Computed values

L12 Co₃V
functional: r2SCAN
density of states within about 0.4 eV of the Fermi level: 0.804 states/eV per atom

CoLaGe (P4/nmm), neutral vacant Ge site (VGe), 24-atom cell
functional: PBEsol
density of states within about 0.4 eV of the Fermi level: 0.929 states/eV per atom
spin polarisation near the Fermi level: 2.40 %
largest spin moment on one atom: 0.159 μB

Pd₅TiSb (P4/mmm), neutral vacant Pd site (VPd) (10-fold site), 28-atom cell
functional: HSEsol
density of states within about 0.4 eV of the Fermi level: 0.361 states/eV per atom

PtAs (P-3m1), neutral vacant Pt site (VPt), 36-atom cell
functional: r2SCAN
density of states within about 0.4 eV of the Fermi level: 0.403 states/eV per atom

HfSc₃C₂S₂ (P3m1), neutral vacant S site (VS) (next to 6 Sc), 32-atom cell
functional: r²SCAN+SOC
density of states within about 0.4 eV of the Fermi level: 0.326 states/eV per atom

Pd₇Fe (Fm-3m), neutral vacant Pd site (VPd) (next to 2 Fe and 10 Pd), 32-atom cell
functional: HSE06
density of states within about 0.4 eV of the Fermi level: 0.533 states/eV per atom
spin polarisation near the Fermi level: -67.41 %
net spin moment of the cell: 24.56 μB
largest spin moment on one atom: 3.868 μB

Sn₂Ru (I4/mcm), Sr on the Ru site (SrRu), 1 in 8
functional: r2SCAN
density of states within about 0.4 eV of the Fermi level: 0.476 states/eV per atom

BaYMnS4 (P21/m)
functional: r²SCAN+rVV10
density of states within about 0.4 eV of the Fermi level: 0.233 states/eV per atom
spin polarisation near the Fermi level: 99.63 %
largest spin moment on one atom: 3.409 μB

Cr23C6 (Fm-3m)
functional: WC
density of states within about 0.4 eV of the Fermi level: 0.844 states/eV per atom

TiHf₅C₆ (P-3m1), neutral B at an interstitial site (Bᵢ), 36-atom cell
functional: HSE06
density of states within about 0.4 eV of the Fermi level: 0.153 states/eV per atom

AlTa₃B₈ (P6/mmm), Cl on the B site (ClB) (site 1 of 2), 12.5% Cl
functional: LDA
remark: doubtful: the average over energy may be far from the value at the Fermi level itself, and can even change the other way
density of states within about 0.4 eV of the Fermi level: 0.271 states/eV per atom

Al₃MgCa₂ (R-3m), In on the Al site (InAl), 1 in 24
functional: r2SCAN
density of states within about 0.4 eV of the Fermi level: 0.495 states/eV per atom